When interstitial H (charge -1) in amorphous phase of InGaZnO4 (270 K/ps quench) is calculated with DFT (r2SCAN) (remark: not checked against measurements; a learned potential made the glass; without the cell's charged background, about 0.2 eV higher per unit of positive charge; with the core hole its sign may differ; some sites aren't minima in HSE06; some sites include a lasting rearrangement of the glass; most sites probably have a lower form), the initial-state O 1s binding energy shift (averaged over O atoms within 4 Å of the defect, relative to the same atoms in the defect-free structure, mean of 32 sites) is -0.13 eV, the minimum over 32 defect sites of the mean initial-state O 1s core-level binding-energy shift of O atoms within 4 Å of the defect, relative to the same atoms without the defect is -0.38 eV and the ΔBE(O 1s) (initial state, with defect minus without for the same atoms, mean over O at r ≤ 4 Å from the defect, max over 32 sites) is 0.06 eV.